DFT results

| Crystal | System | Theory | Remark | Shortest bond length Si-C [Å] | Longest bond length Si-C [Å] | Bond length Si-N (to the adsorbate) [Å] |
|---|---|---|---|---|---|---|
| bare 4H-SiC(11$\bar{2}$0) | surface Si atom (bonded to 3 C, and to N of the adsorbate; 0.1 Å below the adsorbate-free surface's top heavy atom) beside reacted SiMe3(NMe2) (split into C4H12NSi (on C and Si) and CH3 (on Si)), surface coverage 0.93 nm⁻² | r2SCAN+rVV10 | other products may be lower | 1.78 | 1.90 | 1.93 |